Computed values

1. cubic U3P2Te2 (space group I213): PBE max. atomic moment 2.24 μB, magnetisation μ0M 0.55 T, absolute value of the spin polarization at EF 96 %, E(lowest non-FM order) − E(FM) 50 meV per magnetic atom
2. orthorhombic SnCu2Tl2Se4 (space group Ccce), NSP calculation: r2SCAN+rVV10 bulk elastic modulus 36 GPa